## 4H-SiC in P63mc, S on C's site next to interstitial N, 4H polytype, charge +1, on the C site with 4 Si at 1.88 to 1.90 Å
r2SCAN results
remark: such values missed their lab check; the frozen core may make Si's shifts 10 to 20% too large
Si 2p binding energy shift relative to defect-free bulk in the initial-state approximation (single atom 1.6 Å from the defect centre): 0.94 eV
Si 2p binding energy shift relative to defect-free bulk in the initial-state approximation (single atom 1.8 Å from the defect centre): 0.70 eV
Si 2p binding energy shift relative to defect-free bulk in the initial-state approximation (single atom 2.7 Å from the defect centre): -0.33 eV
Si 2p binding energy shift relative to defect-free bulk in the initial-state approximation (single atom 2.8 Å from the defect centre): 0.10 eV
Si 2p binding energy shift relative to defect-free bulk in the initial-state approximation (single atom 2.9 Å from the defect centre): 1.04 eV
Si 2p binding energy shift relative to defect-free bulk in the initial-state approximation (single atom 3.2 Å from the defect centre): 0.94 eV